Simulation summary

r2SCAN predicts that a (10-10) slab of ordered Mg0.5Zn0.5O (R-3m) (5.2 Å film) (remark: doubtful: a label or description may not fit the structure that was computed) has a theoretical bandgap of 0.99 eV. Measurements on Mg0.5Zn0.5O (alloy) find a band gap of 4.5 eV (film).
PBEsol predicts that Si5C3 (P-43m) has an average volume per atom of 12.5 Å³/atom.
r2SCAN+rVV10 gives a two-dimensional crystal of VCl3 (R-3) (2 layers) a valence band maximum below the vacuum level of 6.55 eV.
PBEsol gives a tantalum dopant on a vanadium site (Ta_V) in rutile VO2 (1 in 8) an a of 4.568 angstrom, a unit cell dimension c of 2.858 angstrom, a ⟨d_NN⟩ (dopant site, 6-fold coordination) of 1.979 angstrom and a volume change per atom of 3.107 %.
PBE+D3(BJ) predicts that a sheet of ScSbSeTe2 (R3m) (1 layer) has an energy of cleavage of 0.59 J m-2.
PBE gives an yttrium dopant on a scandium site (Y_Sc) in ScHf3 (P6_3/mmc) (1 in 6) a ΔE_sub of 0.51 eV.
HSE06@PBE predicts that a two-dimensional crystal of ordered GaSe0.5S0.5 (P-3m1) (2 layers) has a theoretical direct gap E_g,dir of 2.679 eV.
PBEsol gives Al3NPAs (Imm2) a theoretical max. energy gap near E_F of 0.420 eV and a theoretical E_LUMO − E_HOMO of 0.420 eV.
HSE06@PBE predicts that the (11-20) surface of GaAlSb2 (R3m) (6.6 Å film) has a theoretical direct gap E_g,dir of 0.846 eV.
LDA gives a neutral H interstitial in Ni (Fm-3m) (27-atom cell, from the pure elements) a formation enthalpy of -0.22 eV.
LDA gives a niobium dopant on a titanium site (Nb_Ti) (site 3 of 3) in TiSiC2 (P3m1) (1 in 9) (remark: doubtful: it includes the strain energy of another functional's geometry) a ΔE_sub of 0.60 eV.
revTPSS predicts that a (11-20) slab of wurtzite InSb (6.9 Å film) (remark: doubtful: it includes the strain energy of another functional's geometry) has a surface energy per unit area of 0.35 J m-2.
PBEsol predicts that Sb substituting for Cd (site 3 of 3) in Cd3HgZnTe5 (Cm) (1 in 9) has a theoretical max. energy gap near E_F of 0.649 eV and a theoretical E_LUMO − E_HOMO of 0.000 eV.
r2SCAN+D3(BJ) gives a sheet of SnSSe (P2/m) (1 layer) a conduction band minimum below the vacuum level of 5.31 eV.
PBEsol gives the (10-10) surface of YPtGa (P-62m) (18.9 Å film) a N(E) within ~0.2 eV of E_F of 0.700 states/eV per atom.
LDA predicts that a two-dimensional crystal of CdI2-type SnSe2 (1 layer) has a hole effective mass (harmonic mean over directions) of 0.327 m0.